Computed values

Within r2SCAN molecular dynamics, the recoil ejection of Cl from the surface of Si(100)-(2×1):Cl with one Cl per dimer Si atom (kick 50° from the outward normal at a random open azimuth to the Cl atom, which has 1 Cl-Si bond to the surface and is outermost, 1.18 nm² cell at 0 K) (remark: this method missed its lab check on differences between elements' cohesive energies; from the kinematics of one elastic head-on hit from behind, so not a sputtering threshold) is found to have a He ion energy required to give the threshold recoil in a head-on elastic collision of 15.6 eV, a Ne ion energy required to give the threshold recoil in a head-on elastic collision of 6.17 eV, an Ar ion energy required to give the threshold recoil in a head-on elastic collision of 5.72 eV, a Kr ion energy required to give the threshold recoil in a head-on elastic collision of 6.82 eV, a Xe ion energy required to give the threshold recoil in a head-on elastic collision of 8.51 eV and a minimum electron kinetic energy needed to reach the recoil threshold of 85.0 keV.